* tetragonal MoSi2 (moly disilicide) [No. 139], migration of the tantalum interstitial: PBEsol on r²SCAN geometries (remark: not checked against measurements; may not be converged with the cell's size) solution energy at the highest saddle (against bulk Ta) 8.95 eV